Simulation summary

formula, space group, system, method, remark, result, measured
orthorhombic titanium orthosilicate (TiSiO₄), No. 65, (001)-plane biaxial strain: +1.6%, GW (G0W0@LDA), -, theoretical smallest direct gap 2.789 eV, -
hexagonal Ir5 La1, No. 191, -, PET-OMat-S (machine-learned potential), -, formation energy -0.28 eV/atom, -
monoclinic Hf1 N2 Nb1, No. 8, -, DFT (LDA), -, density of states within about 0.4 eV of the Fermi level 0.336 states/eV per atom, -
cubic dirubidium hexafluoromanganate (Rb₂MnF₆), No. 225, -, DFT-PBEsol, doubtful, mean electron effective mass 8.31 m_e, -
FePd, R-3m, -, DFT-r2SCAN, -, density of states within about 0.2 eV of the Fermi level 0.855 states/eV per atom; mean Fermi velocity 3.945 10⁵ m/s; spin polarisation near the Fermi level -68.96 %; largest spin moment on one atom 3.161 μB, "FePd (CuAuI type, P4/mmm): ordered moment = 2.85 μB (for Fe)"
hexagonal Ge1 Pd6 Si2, No. 189, -, DFT-PBE, doubtful: it includes the strain energy of another functional's geometry, formation energy -0.56 eV/atom, -
cubic N1 Ni3 Zn1, No. 221, keeping the Mn₃ZnN lattice, DFT (LDA), -, density of states within about 0.2 eV of the Fermi level 0.700 states/eV per atom; largest spin moment on one atom 0.000 μB, -
monoclinic Ge3 N8 Sn3, No. 5, "+1% [100] uniaxial strain, lateral dimensions fixed", HSE06@PBE, -, theoretical smallest direct gap 1.831 eV, -